Computed values

formula	system	method	remark	harmonic wavenumber [cm-1]
Si(110) covered with hydrogen except at the reacting site	band of the antisymmetric Si-H stretch of SiH3 bonded to Ge (one mode per cell) at the reacting site before the step SiH3* → SiH* + H2(g) (at two bonded surface atoms (Ge-SiH3 and Ge-H)), simulation cell of 1.3 nm²	PBEsol	-	2141
(101)-oriented alpha-cristobalite SiO2 with 4.9 Q3 Si-OH surface sites per nm²	band of the bend of OH bonded to Si (the 3rd highest in wavenumber of 3 such; one mode per cell) at the reacting site after the step O-H* + SiMe2(NMe2)2 → O-SiMe2(NMe2)* + HNMe2, simulation cell of 1.6 nm²	rev-vdW-DF2	such values missed their lab check in r2SCAN+rVV10; the product may have lower forms	931